Calculated properties

PBE run on KNaTiO3 (C2/c), -3% uniaxial strain along [010] finished: hole effective mass m_h* harmonically averaged over directions = 2.410 m_e
PBEsol run on SiGe (R3m, No. 160) finished: hole effective mass m_h* harmonically averaged over directions = 0.126 m_e